Compound, Case, Theory, Remark, "Lowest Em for one H jump from metal to metal, charge -1 [eV]"
H_i in low-density a-InGaZnO₄ (ρ = 5.24 g/cm³), mean over 4 sampled sites with 1 Ga nearby, HSE, a learned potential made the glass; not checked against measurements; in r2SCAN it would probably ionise first at some sites, 0.72